r2SCAN predicts that ordered Ga₀.₅Al₀.₅P (space group Pmc2₁) has a mh* (harmonic average over directions) of 0.367 mₑ. Tersoff (force field) predicts that ordered Si₀.₈₇₅Ge₀.₁₂₅ (space group P-43m) (-2.4% equibiaxial strain in (001)) has an E_strain of 10.80 meV atom⁻¹ and a mean in-plane stress σ∥ (positive = tensile) of -3.573 GPa. PBEsol gives NiCu₂Al (space group R-3m) a product of resistivity and electron mean free path in the ab plane of 7.166 10⁻¹⁶ Ω m² and a bulk resistivity × MFP, c direction of 12.41 10⁻¹⁶ Ω m². r2SCAN gives ordered AlP₀.₅As₀.₅ (space group P3m1) (+2.4% [0001]/[1-100] shear strain) a mh* (harmonic average over directions) of 0.383 mₑ, an E_strain of 1.495 meV atom⁻¹ and a shear stress of 0.920 GPa. PET-OMat-S (machine-learned potential) gives ordered InP₀.₅As₀.₂₅Sb₀.₂₅ (space group R3m) a V/N of 29.6 A^3/atom. PBEsol predicts that AlPO₄ (space group I-4) has a calculated smallest valence-to-conduction band gap at the same k-point of 5.741 eV. LDA gives Cd5ZnTe6 (space group P3m1) (+1.5% biaxial strain in the (11-20) plane) (remark: doubtful) an E_strain of 3.076 meV atom⁻¹. PBEsol predicts that SnTiMoTe₆ (space group Cm) (remark: doubtful) has an electronic DOS in a window of about ±0.2 eV centered on the Fermi energy of 0.500 states/eV per atom. PET-OMAD-S (machine-learned potential) gives InGaAsBi (space group Pmm2) (remark: without LO-TO splitting) a highest-frequency Γ mode without LO–TO splitting of 209 cm⁻¹. PBE gives NaInCl₄ (space group R-3m) an effective mass of electrons of 0.45 mₑ. PBEsol predicts that CoNiSi₄ (space group C2/m) (-1.5% equibiaxial strain in (001)) has an electronic DOS in a window of about ±0.4 eV centered on the Fermi energy of 0.174 states/eV per atom, an E_strain of 5.201 meV atom⁻¹ and a mean in-plane stress σ∥ (positive = tensile) of -4.480 GPa. r2SCAN+D3(BJ) gives ordered GaTe₀.₅Se₀.₅ (space group P3m1) a ρ of 5.244 g/cm3, a mean nearest-neighbour (NN) spacing of 2.495 angstrom, a cell parameter a of 3.921 angstrom, a lattice constant c of 16.46 angstrom and an average nearest-neighbor distance at the 4-coordinate Ga site of 2.530 angstrom. PBEsol gives NiFe₂ (space group C2/m) a ρ of 9.117 g/cm3, a mean nearest-neighbour (NN) spacing of 2.390 angstrom, a cell parameter a of 7.734 angstrom, a unit-cell edge length b of 3.391 angstrom, a lattice constant c of 2.472 angstrom and a lattice angle β of the conventional cell of 106.8 degrees. LDA predicts that Mn₂SnMoO₇ (space group Cm) (-2% equibiaxial strain in (001)) has a longest center-to-vertex distance in the Sn coordination polyhedron of 2.204 angstrom and a perpendicular strain ε⊥ along the (001) normal of 2.020 %. PBE+D3(BJ) predicts that Re2WMoTe8 (space group Pm) has a formation energy of -0.09 eV atom⁻¹. PBEsol predicts that pyrite-type SnO₂ (space group Pa-3) (-2% equibiaxial strain in (111)) (remark: doubtful) has a mh* (harmonic average over directions) of 2.629 mₑ.